We ran r2SCAN on a Zn atom (bonded to 4 O; 2.32 Å from the defect) at interstitial H (charge +1; as a hydroxyl; nearest metals Zn at 2.3 Å, Ga at 2.4 Å, In at 2.5 Å, In at 2.8 Å and Zn at 3.0 Å) in amorphous InGaZnO4 cooled from the melt at 3 K/ps (remark: not checked against measurements; a learned potential made the glass; includes a lasting rearrangement of the glass; without the cell's charged background, about 0.2 eV higher per unit of positive charge; with the core hole its sign may differ) and found that its initial-state Zn 1s binding-energy shift (relative to its element's mean in the defect-free film) is -0.41 eV and its initial-state Zn 1s binding-energy shift (relative to the same atom without the defect) is 0.04 eV.